Calculated properties

formula  system  theory  remark  result
cubic BN (F-43m) with Ge/(Ge+N) = 3.12% (2.7×10²¹ cm⁻³)  periodically repeated neutral impurity with 3m point symmetry, at the pure host's r2SCAN lattice constants, SOC not included  TASK on r2SCAN geometries  not checked against measurements; another form is close in energy, and other methods may prefer it  calculated lowest maj.-spin in-gap IB mean energy, E − E<sub>VBM</sub> 1.75 eV; calculated bottom of the lowest majority-spin impurity band in the gap, above the valence band edge 1.53 eV; calculated E<sub>IB</sub>,top − E<sub>VBM</sub> for the lowest majority-spin in-gap impurity band 2.20 eV; occupation of the lowest majority-spin impurity-derived band between the VBM and CBM 100 %; Ge site-projected fraction of the lowest majority-channel impurity band in the gap 34 %; projection onto Ge's neighbours of the lowest-lying spin-majority in-gap impurity band 27 %
monoclinic β-Ga<sub>2</sub>O<sub>3</sub> (C2/m) with 8.33% of the Ga atoms replaced by Mn (3.2×10²¹ cm⁻³)  charge-neutral periodic doping, site bonded to 6 oxygen atoms, cell fixed to the undoped r2SCAN lattice, dopant site symmetry m, no spin-orbit interaction  TASK on r2SCAN geometries  not checked against measurements; another form is close in energy, and other methods may prefer it  calculated lowest maj.-spin in-gap IB mean energy, E − E<sub>VBM</sub> 1.68 eV; calculated bottom of the lowest majority-spin impurity band in the gap, above the valence band edge 1.50 eV; calculated E<sub>IB</sub>,top − E<sub>VBM</sub> for the lowest majority-spin in-gap impurity band 1.87 eV; occupation of the lowest majority-spin impurity-derived band between the VBM and CBM 100 %; Mn site-projected fraction of the lowest majority-channel impurity band in the gap 56 %; projection onto Mn's neighbours of the lowest-lying spin-majority in-gap impurity band 37 %